First-principles data

a single adatom of Pd at a step of type A (square microfacet) on Os(0001) was studied in r²SCAN+rVV10, where its d(Os)_min at the bottom of the step equals 2.64 angstrom, its adatom Bader charge at the step's foot equals -0.14 e and its magnitude of the Hirshfeld spin moment at the step's foot equals 0.00 Bohr magnetons.